Crystal; Space group; System; observed; Theory; Result
TaNbAsP; Pc; -; -; DFT-PBEsol; formation energy -0.85 eV atom⁻¹
m-ZrO2; -; (001) surface, 5.2 Å thick; ZrO2 (monoclinic, P21/c): mean surface energy = 3.4 J/m² (surface enthalpy, anhydrous surface, averaged over facets, calorimetry on nanoparticles); rigid-ion Morse (force field); E_surf 2.24 J m-2